Formula & Space group & Case & Theory & Remark & Result \\
\hline
orthorhombic Ag1 Ga1 O4 Pd1 & Imma & - & r2SCAN meta-GGA & - & electronic permittivity 9.47; ionic permittivity 5.29; refractive index 3.08; birefringence 0.332; reflectance below the gap 0.260; electronic polarisability 14.7 Å³ per formula unit \\
Fe2P-type Pt2Ge & - & negative charge carriers (e⁻) & r²SCAN + SOC & The undoped crystal's own electrons and holes change the coefficient by 10 μV/K or more up to 10²¹ per cm³ at 300 K, up to 10²¹ at 600 K and up to 10²¹ at 900 K, and the second set's often at heavier doping and lower temperature too. Those values, of which some even have their sign reversed, hang on the overlap, and on giving electrons and holes the same relaxation time. HSE06 gives these bands no gap & Seebeck coefficient at 300 K (doping 1e+18 per cm³) 3 μV/K; Seebeck coefficient at 300 K (doping 1e+19 per cm³) 3 μV/K; Seebeck coefficient at 300 K (doping 1e+20 per cm³) 3 μV/K; Seebeck coefficient at 300 K (doping 1e+21 per cm³) 3 μV/K \\
Li3RhH6 & Pnma & - & r2SCAN meta-GGA & has imaginary modes; without LO-TO splitting & highest zone-center phonon frequency 2109 cm⁻¹ \\
calciotantite (CaTa4O11) & - & 600 K & r2SCAN meta-GGA & - & cubic forces at classical thermal displacements percent of harmonic 18; four phonon percent of heat carrying phonons scattering 22; tunnelling percent of conductivity 51 \\